Calculated properties

Calculations on a neutral Ag-on-Zn antisite (next to 4 Ag, 4 Rh and 6 Zn) in Rh2AgZn3 [P4/mmm] (24-atom cell) with hybrid DFT (HSE06) yield a density of states within about 0.4 eV of the Fermi energy of 0.229 states/eV per atom. With MS1, we obtain for a neutral vacancy on the mercury sublattice in RhHg2 [P4/mmm] (supercell of 24 atoms) a density of states within about 0.4 eV of the Fermi energy of 0.494 states/eV per atom. With DFT (r2SCAN), we obtain for a substitutional magnesium impurity at the indium site (site 4 of 4) in In4Ga2N3As3 [P3m1] (1 out of 16) a density of states within about 0.4 eV of the Fermi energy of 0.123 states/eV per atom. Calculations on a neutral vacancy on the aluminum sublattice (site 1 of 3) in Y2RhAl8 [P4/mmm] (supercell of 33 atoms) with HISS yield a density of states within about 0.4 eV of the Fermi energy of 0.243 states/eV per atom.